First-principles data

Formula & Space group & Theory & Remark & ΔE$_f$ [eV per atom] & experiment \\
\hline
TaVW$_6$ & Cmmm & PET-OMat-S (machine-learned potential) & - & -0.1 & - \\
Pd4Cd3Al & I4/mmm & HSE & - & -0.7 & - \\
In$_8$N$_7$Sb & P$\bar{4}$m2 & optB88-vdW & doubtful: it includes the strain energy of another functional's geometry & 0.1 & - \\
MnPd$_2$Ga & Fm$\bar{3}$m & HSE & doubtful: it includes the strain energy of another functional's geometry & -0.8 & formation enthalpy -218 kJ/mol (L21) \\